Simulation summary

[HISS] Ti2Al3, thin film exposing the (100) face, thickness ≈ 8 Å, indexed as {110} in the underlying cubic cell, Mg substituted for the outermost Al: electron work function = 3.38 eV
[LDA] tetragonal Ca3Ag2Zn (101) surface (P4/mmm), 6.9 Å thick layer: electron work function = 2.55 eV
[optB86b-vdW] RuRh2 (P-3m1), (11-20) surface, 5.3 Å film: electron work function = 4.91 eV
[r²SCAN+SOC] orthorhombic CuGe2As3 (100) surface (Imm2), 7.9 Å thick layer: electron work function = 4.93 eV
[LDA] tetragonal MnPdGa2 (110) surface (P4/mmm), 7.9 Å thick layer: electron work function = 4.79 eV
[rVV10] monoclinic NiTa2Se6 (C2/m), isolated sheet, 1 layer thick: electron work function = 5.26 eV
[PBEsol] CrCo3, thin film exposing the (0001) face, ~8 Å thick, outermost Co replaced by Fe (remark: doubtful): electron work function = 5.30 eV
[r2SCAN] hexagonal HfNi6Si6 (10-11) surface (P6/mmm), 11.1 Å thick layer: electron work function = 4.97 eV
[PBEsol] orthorhombic Hf2AlSi2 (100) surface (Immm), 7.7 Å thick layer: electron work function = 4.35 eV
[PBEsol] In8Al (I4/mmm), (100) surface, 15.2 Å film: electron work function = 4.01 eV
[r²SCAN+SOC] rhombohedral YSc2Pd4Zn (11-20) surface (R-3m), 6.8 Å thick layer: electron work function = 3.62 eV
[rVV10] monoclinic TaMoS3Te (P2/m), isolated sheet, 1 layer thick (remark: doubtful): electron work function = 4.98 eV
[HSE06] Pd2In (Pnma), (001) surface, 4.1 Å film: electron work function = 4.43 eV
[r²SCAN+SOC] hexagonal YbPt2B (11-20) surface (P6_222), 6.2 Å thick layer: electron work function = 3.92 eV
[r2SCAN] orthorhombic RhCoCuAl3 (010) surface (Amm2), 4.1 Å thick layer: electron work function = 4.77 eV
[HSE06] Pd8In, thin film exposing the (110) face, thickness ≈ 12 Å, indexed as {100} in the underlying cubic cell, Pt substituted for the outermost Pd: electron work function = 5.71 eV